Calculated properties

formula; symmetry; case; functional; remark; relative energy (ferromagnetic start = 0) [meV per Cr atom]
Ti3CrCN; Amm2, no. 38; spins up-up-down; WC; doubtful: it includes the strain energy of another functional's geometry; -2.127
BaCrF6; Fm-3m, no. 225; spins up-up-down; DFT (LDA); doubtful: it includes the strain energy of another functional's geometry; 3.461
Sc2CrAuC; Cmmm, no. 65; spins 120° spiral; DFT-r2SCAN; doubtful; 26.14
Ag2CrO2; P-3m1, no. 164; spins up-up-down; DFT (LDA); doubtful; 17.84
TlCrIO6; C2; spins up-up-down; Hartree-Fock; doubtful: the k-mesh, or the interpolation on it, may be too coarse; -3.671
CaCrNiAs2; I-4m2, no. 119; spins 120° spiral; DFT-PBEsol; doubtful; 104.9
CrTi2Te4; C2/m, no. 12; spins up-up-down; DFT-HSE06; doubtful; 5.749